Simulation summary

crystal & symmetry & case & method & remark & result \\
\hline
AuCu3-type LaPd$_{3}$ & - & (110) surface plane & PBE & - & work function 3.68 eV \\
RbCu$_{4}$S$_{3}$ & No. 123 & - & r2SCAN & - & formation energy -0.52 eV/atom \\
ThCr2Si2-type SrPd2Sb2 & I4/mmm & (001) surface & r²SCAN+rVV10 & - & surface energy 0.94 J/m2 \\
LiLaSnSb & P4/nmm & (111) surface & PET-MAD (on structures that it relaxed, not DFT) & - & barrier to splitting gaseous NH3 by a learned potential, which relaxed the structures 0.10 eV; barrier to splitting adsorbed NH3 by a learned potential, which relaxed the structures 1.17 eV \\
H3CO–Si–Si–Cl dimers at +1% strain & - & - & r²SCAN ΔSCF with a full core hole & - & Si 2p shift of the left atom 0.68 eV; Si 2p shift of the right atom 0.77 eV \\
HfB$_{2}$O$_{5}$ & No. 14 & - & r2SCAN & - & volume 8.5 Å³/atom \\
rhombohedral perovskite barium cerium oxide & - & - & the study of doping limits (r²SCAN, against HSE06's band edges) & - & n-type doping limit below the conduction-band bottom -0.41 eV \\
ZnTe–ZnSe alloy (11% ZnSe) doped with Li to 10^17.3 cm⁻³ and grown at 1000 °C at anion share 0.8 & - & - & HSE (33% exact exchange) defect energies in mass action & - & log10 of the holes per cm³ 17.69 \\
Sr$_{2}$CrNpO$_{6}$ & No. 87 & - & r²SCAN+U & - & formation energy -3.16 eV/atom \\
Si: the Si(001) surface with 1 B, 2 Cl and 2 H added, structure dfc5cd & - & - & our DFT code (PBEsol) & - & energy from the start -0.45 eV \\
3C-BP (thickness 5 µm, doping 1E17 cm⁻³) & - & - & VASP (PBE) & an upper limit & log10 of the tunnelling current at breakdown -20 A/cm² \\
iridium diboride & No. 12 & (110) surface plane & r²SCAN+rVV10 & - & work function 5.19 eV \\